monoclinic (P21/c) Hf0.5Zr0.5O2 with Al on 6.25% of the cation sites, Sc on 6.25% of the cation sites and compensating vacancies on 3.12% of the O sites, stress-free, one quasi-random Hf14Zr14Al2Sc2O62 cell by DFT-LDA (remark: not checked against measurements) → smallest pseudocubic lattice constant 5.039 angstrom, median of the three pseudocubic lattice parameters 5.125 angstrom, longest edge of the pseudocubic cell 5.204 angstrom
t-phase Hf0.5Zr0.5O2 (P42/nmc) with 3.12% Sr (cation-site basis) and 1.56% compensating O vacancies (O-site basis), in-plane lattice fixed to the polar phase's (001) plane at +1% biaxial strain, most stable orientation of this phase, one Zr16Hf15SrO63 special quasirandom structure by r²SCAN+rVV10 (remark: not checked against measurements; the tetragonal cell is distorted, and is tetragonal only on average) → smallest pseudocubic lattice constant 5.089 angstrom, median of the three pseudocubic lattice parameters 5.097 angstrom, longest edge of the pseudocubic cell 5.314 angstrom
non-polar orthorhombic (Pbcn) Hf0.5Zr0.5O2 with Mo on 12.5% of the cation sites and compensating vacancies on 6.25% of the cation sites, stress-free, one quasi-random Zr14Hf12Mo4O64 cell by DFT-LDA (remark: not checked against measurements) → smallest pseudocubic lattice constant 4.962 angstrom, median of the three pseudocubic lattice parameters 5.049 angstrom, longest edge of the pseudocubic cell 5.309 angstrom
t-phase HfO2 (P42/nmc) with 12.5% Eu (cation-site basis) and 3.12% compensating O vacancies (O-site basis), unstressed, disorder represented by a single Hf28Eu4O62 quasirandom cell by DFT-LDA (remark: not checked against measurements; the tetragonal cell is distorted, and is tetragonal only on average) → smallest pseudocubic lattice constant 5.073 angstrom, median of the three pseudocubic lattice parameters 5.075 angstrom, longest edge of the pseudocubic cell 5.080 angstrom